When a free-standing (011) film of 8 cation layers cut from polar orthorhombic (Pca21) HfO2 (polar axis c, at +3% biaxial strain, bare, faces named by its polarization as cut) is calculated with r2SCAN+rVV10 (remark: not checked against measurements), the in-plane stress along the cell's 5.38 Å edge (of the equally strained bulk crystal, positive if tensile) is 10.92 GPa, the in-plane stress perpendicular to the cell's 5.38 Å edge (of the equally strained bulk crystal, positive if tensile) is 9.84 GPa and the in-plane shear stress magnitude along the cell's 5.38 Å edge (of the equally strained bulk crystal) is 0.01 GPa.